{"compound": "a-InGaZnO (In:Ga:Zn = 2:1:2)", "system": "O atom (bonded to 3 In and 1 Zn; 2.51 Å from the defect) at an O vacancy holding two H (charge 0; as two H on metals; the missing O was bonded to 3 In and 1 Zn; nearest metals In at 2.0 Å, Zn at 2.1 Å, In at 2.2 Å, In at 2.3 Å and Zn at 3.6 Å)", "method": "r2SCAN", "remark": "such values missed their lab check; a learned potential made the glass", "electric quadrupole coupling constant C_Q of the O-17 nucleus [MHz]": 1.95, "EFG tensor asymmetry": 0.75}